First-principles data

Calculations on the (20-21) surface of MgRh6As4 in P-6m2 with learned potential, on a structure that it relaxed and DFT didn't yield a MLIP adsorption energy E_ads of N at the MLIP-relaxed geometry of 0.45 eV, a MLIP adsorption energy E_ads of O at the MLIP-relaxed geometry of 0.14 eV and an adsorption energy of N relative to that of O from a machine-learned potential (structures relaxed with the same potential) of 0.32 eV. Calculations on GeH(CH3)2[N(CH3)2] (T = 350 °C) with PySCF (B3LYP, small basis) yield a transition-state energy on oxide of 0.17 eV, a ΔE_rxn on oxide of -0.54 eV, a base-10 logarithm of the selectivity for oxide of 8.30 and a base-10 logarithm of the exposure in Pa·s needed to coat the hole of 3.88. Calculations on Ge5 Rh3 Tb2 in Ibam, no. 72 with r²SCAN yield a heat of formation of -0.85 eV/atom. With r²SCAN, we obtain for Al3 Rh1 in P6₃/mmc, no. 194 a V/N of 15.2 Å³/atom. With GGA-PBE, we obtain for Pb1 Pt1 in P6/mmm, no. 191 a calculated bandgap of 0.00 eV. With r2SCAN+rVV10, we obtain for B19 TiPt(100) in Pmma, no. 51 an E_vac − EF of 4.20 eV. With VASP (PBEsol with hybrid band edges), we obtain for WSe₂ with a WS₂ content of 20% and niobium doping of 10^20.7 cm⁻³, for a growth temperature of 1100 °C and an anion share of 0.8 (remark: an upper limit) a log10 of the compensating charge concentration in cm⁻³ of 12. With r²SCAN, we obtain for ZnTiV2O8 in C2/m a total magnetic moment per atom of 0.00 Bohr magnetons per atom. Calculations on Ga2Al3Ge3Te4 in R-3m with r2SCAN+rVV10 yield a V/N of 27.8 Å³/atom. With vdW-DF3-opt2, we obtain for La2PBr2 in P-3m1 an energy of exfoliation of 13.4 meV/Å^2. With our DFT code (PBE), we obtain for the Pd/Pt/Au(111) surface (T = 200 °C) a centre of gravity of the d band of -1.68 eV, a minimum exchange energy with the second layer of -0.07 eV, a ν(M–CO) of atop CO of 482 1/cm and a desorption temperature T_des of 630 K. Calculations on Cl3 Cs1 in Pnma, no. 62 with r2SCAN+rVV10 yield a calculated bandgap of 2.84 eV. With r2SCAN+rVV10, we obtain for Au1 Cs1 Cu2 S2 in C2/m, no. 12 a total magnetic moment per atom of 0.00 Bohr magnetons per atom. Calculations on Ir1 La2 in I4/mcm, no. 140 with GGA-PBE yield a heat of formation of -0.49 eV/atom. With r²SCAN, we obtain for In2 N2 Ti3 in P-3m1, no. 164 (remark: the magnetic order is undecided) a maximum atomic magnetic moment μ_max of 0.09 Bohr magnetons, a saturation magnetization of 0.04 T, an abs(P(EF)) of 11 % and a FM stabilisation energy against the most favourable competing order of 1 meV per magnetic atom. Calculations on Y2SiO5 in P21/c with GGA-PBEsol yield a calculated density of 4.81 g/cm3. Measurements on Y2SiO5 (monoclinic C2/c) find a density of 4.44 g/cm³ (single crystal). Calculations on Cd1 Pt1 Sr1(001) in Pnma, no. 62 with GGA-PBE yield a γ_surf of 0.76 J m⁻². With r2SCAN+rVV10, we obtain for Br6 Li3 Lu1 in C2, no. 5 a total magnetic moment per atom of 0.00 Bohr magnetons per atom. Calculations on Zr3TlH5 in P4/nmm (no spin) with r2SCAN+rVV10 yield a V/N of 11.6 Å³/atom. With r²SCAN, we obtain for Cd2 K10 O7 in P-1, no. 2 a V/N of 21.6 Å³/atom. Calculations on MgAu4 in I4/m with r²SCAN yield a total magnetic moment per atom of 0.00 Bohr magnetons per atom. Calculations on CuGaS₂ doped with cadmium (10^19 atoms/cm³) and germanium (10^19.1 atoms/cm³) at a growth temperature of 600 °C, an anion share of 1 and a copper share of 0.9 with VASP (PBEsol) yield a log10 of the compensating charge concentration in cm⁻³ of 18.04 and a solute supersaturation Δμ of -0.209 eV. With HSE, we obtain for O4 Pa1 Y1 in I4₁/amd, no. 141 a calculated bandgap of 4.53 eV. Calculations on Gd3 P4 Pd7 in C2/m, no. 12 with r²SCAN yield a calculated density of 9.43 g/cm3, an energy relative to competing phases of 10 meV/atom, an atomization energy per atom of 4.92 eV/atom and a density of states at the Fermi level of 0.56 per eV per atom.